[HSE06] C-type yttrium(III) oxide, Ti_Y defect, on the 8a site with 6 O neighbours at a mean 2.28 Å (remark: this method missed its lab check on levels): ZPL energy for hole capture by the 0 charge state = 3.65 eV, Franck–Condon shift for hole capture at charge 0 = 1.24 eV, mean phonon energy of the q → q + 1 hole-capture transition with q = 0 = 64 meV, lower bound on the electron–phonon coupling strength (Huang–Rhys S) for hole capture at defect charge 0 = 19.5, classical barrier height Eb for nonradiative h⁺ capture at q = 0 = 1.17 eV, luminescence peak if a centre of charge 0 captures a hole radiatively = 2.41 eV